PET-OMat-S (machine-learned potential) gives B incorporated on the Si sublattice in Si<sub>4</sub>Ge<sub>3</sub>C (P-43m) (1 in every 16 substituted) a substitution energy of 0.69 eV. SevenNet-0 (machine-learned potential) gives Al<sub>2</sub>CoRu (P4/mmm) a volume of 12.7 Å³ per atom. DFT (PBEsol) gives the Ni<sub>2</sub>YSi<sub>2</sub>(100) surface (I4/mmm) (t<sub>film</sub> = 7.8 Å) a mean distance to the nearest neighbour of 2.370 Å, a distance between the film's outermost nuclei of 6.166 Å and a shortest distance between two atoms of 2.206 Å. DFT (PBE) predicts that L10 AuPd has a bulk modulus of 155 GPa. BLYP gives a sheet of Zr<sub>2</sub>Hf<sub>2</sub>Se<sub>5</sub>S<sub>3</sub> (remark: doubtful: it includes the strain energy of another functional's geometry) an energy of mixing from HfZrSe4 and HfZrS4 as such sheets of 1.851 meV/atom. DFT (PBEsol) predicts that Si4GeC3 (Cm) has a mean distance from Ge to its 4 nearest neighbours of 2.236 Å and a mean distance from C to its 4 nearest neighbours of 1.953 Å. PW91 gives Sb incorporated on the Sn sublattice in a sheet of SnHfS<sub>2</sub>Se<sub>2</sub> (doped with 25% antimony) a work function of 5.85 eV. WC predicts that substitutional In in β-tin silicon (doped with 6.25% indium) (remark: doubtful) has a density of states within about 0.4 eV of the Fermi level of 0.335 states/eV per atom.